Computed values

With PBE, we obtain for Sc3Ti2N3O4 (I-4m2) (at 8 GPa) a volume of 11.1 Å³ per atom.